We ran PBE on SrC2-II in C2/c (-3% uniaxial strain along [001]) and found that its electron effective mass is 0.52 mₑ.